Crystal, Symmetry, Method, Remark, "Speed of sound (shear waves, polycrystal) [km/s]", Debye temperature derived from elastic moduli [K]
Ta₃NbW₈, "Cm, No. 8", PET-OMAD-S (machine-learned potential), -, 2.276, 300.0
OsRu₂Pd₄, "C2/m, No. 12", PET-MAD-S 1.6 (machine-learned potential), -, 2.652, 363.9
Fe8Ni2InGa3, Pm, PET-OMat-S (machine-learned potential), -, 2.633, 377.2
Hf₃Ti₅C₂N₄, "P1, No. 1", PET-OMAD-S (machine-learned potential), -, 3.655, 531.4
Cu₄Mg₂SiGeSe₄S₄, "Amm2, No. 38", PET-OMAD-S+D3(BJ) (machine-learned potential), -, 2.276, 283.8
YMn₃Al₃GaO₁₂, "R3̄, No. 148", SevenNet-0 (machine-learned potential), not the ground state, 4.485, 695.3
Ca₂Y₄AlGaO₂, "I4/mmm, No. 139", SevenNet-0 (machine-learned potential), -, 2.925, 351.7
Fe₄Pt₂Pd₂GaSi₂Ge, "I4mm, No. 107", SevenNet-0 (machine-learned potential), -, 1.548, 221.7
Mn₂FePtNi₆Pd₂, "P1, No. 1", PET-OMat-S (machine-learned potential), -, 2.854, 407.8
Hf₂Pt₁₂AlGa, "I4/mmm, No. 139", SevenNet-l3i5 (machine-learned potential), -, 1.930, 257.3
HfSc₃Ge₄Sb₄, "I4mm, No. 107", PET-OMAD-S (machine-learned potential), -, 2.687, 323.5
Sr₂Zr₃O₈, "C2/m, No. 12", PBEsol, -, 3.148, 424.2
Ni₃Pd₂Ag₃, "C2, No. 5", EAM (force field), -, 1.979, 272.5
MgZn₃V₂O₈, "R3̄m, No. 166", MACE-MPA-0 (machine-learned potential), -, 3.245, 488.2
RbLiH2Br3Cl, P1, PBEsol, -, 1.347, 151.8
Ta2TiNb12, I4/m, PBEsol, -, 2.020, 262.4
Li₂RaGeTe₂Se₂, "Fmm2, No. 42", PET-MAD-S 1.6 (machine-learned potential), -, 1.465, 156.5
Cu₄AlInS₆, "Cm, No. 8", PET-OMat-S (machine-learned potential), -, 2.350, 293.2
Li₂AlGaTe₂Se₂, "P1, No. 1", PET-OMat-S (machine-learned potential), -, 1.950, 215.5
ZrTiPt₁₀, "C2/m, No. 12", PET-OMat-S (machine-learned potential), -, 2.104, 280.0
Al₂InAs₃, "Cmc2₁, No. 36", PET-OMat-S (machine-learned potential), -, 2.784, 314.0
BaSrZrMnO₆, "F4̄3m, No. 216", r2SCAN, not the ground state, 4.259, 601.5
Sc₈Sn₃GeN₂, "Amm2, No. 38", PET-MAD-S 1.6 (machine-learned potential), -, 3.224, 393.4
Sr₄Sn₂SbP₃, "Cm, No. 8", PET-OMat-S (machine-learned potential), -, 1.723, 185.6
FePd₄Ni₇, "P2/m, No. 10", EAM (force field), -, 2.216, 319.9
Mg2AlNb6C3, Cm, PET-OMAD-S (machine-learned potential), -, 3.678, 491.1
Mg₂ZnCdS₄, "Cm, No. 8", SevenNet-0 (machine-learned potential), -, 2.616, 306.7
NbCo₂Ni₂Ag, "Imm2, No. 44", PET-OMat-S (machine-learned potential), -, 3.007, 427.4
HfZrTiSiO8, I-4, PBEsol, -, 2.577, 402.1
Mn₄Ru₈Sb₃As, "Pm3̄m, No. 221", MACE-MPA-0 (machine-learned potential), -, 2.740, 373.3
Ba2As5P, Cm, r2SCAN, -, 2.091, 228.6
LaYSi₂, "Amm2, No. 38", r2SCAN, -, 3.294, 376.3